DFT results

Calculations on the gas-phase ion-pair formation e⁻ + SiFBrI2 → SiBrI2⁺ + F⁻ + e⁻ with CCSD(T)//ωB97X-D3(BJ) (remark: not checked against measurements) yield a thermochemical threshold at 0 K of 10.23 eV.

With PBE0-D3(BJ)//ωB97X-D3(BJ), we obtain for the gas-phase dissociative electron attachment e⁻ + ScCl3(SMe2) → ScCl3⁻ + Me2S (remark: not checked against measurements) a thermochemical threshold at 0 K of -0.48 eV.

With ωB97M-V//ωB97X-D3(BJ), we obtain for the gas-phase dissociative electron attachment e⁻ + TaCl4(dmae) → TaCl4 + dmae⁻ (dmae: 2-dimethylaminoethoxo) (remark: not checked against measurements) a thermochemical threshold at 0 K of 3.15 eV.

With B2GP-PLYP-D3(BJ)//ωB97X-D3(BJ), we obtain for the gas-phase dissociative ionization e⁻ + Zr(tBu)Cl3 → Zr(tBu)Cl2⁺ + Cl + 2 e⁻ (remark: not checked against measurements) a thermochemical threshold at 0 K of 11.63 eV.

With B2GP-PLYP-D3(BJ)//ωB97X-D3(BJ), we obtain for the gas-phase fragmentation of Si(CF3)4 into separated Si(CF3)3⁺ (isomerized) and CF3⁻ ions by inelastic electron scattering (remark: not checked against measurements) a thermochemical threshold at 0 K of 8.10 eV.

With ωB97M-V//ωB97X-D3(BJ), we obtain for the gas-phase dissociative ionization e⁻ + Si(SiMe3)Cl3 → SiCl3⁺ + SiMe3 + 2 e⁻ (remark: not checked against measurements) a thermochemical threshold at 0 K of 11.42 eV.

With PBE0-D3(BJ)//ωB97X-D3(BJ), we obtain for the gas-phase dissociative ionization e⁻ + SiF4(NHMe2) → SiF3(NHMe2) + F⁺ + 2 e⁻ (remark: not checked against measurements) a thermochemical threshold at 0 K of 23.96 eV.

Calculations on the gas-phase dissociative electron attachment e⁻ + (CH2SiH2)2 → C2H7Si2 (SMILES [CH]1[SiH2]C[SiH2]1) + H⁻ (parent molecule: 1,3-disilacyclobutane) with r2SCAN-D4//ωB97X-D3(BJ) (remark: not checked against measurements) yield a thermochemical threshold at 0 K of 3.31 eV.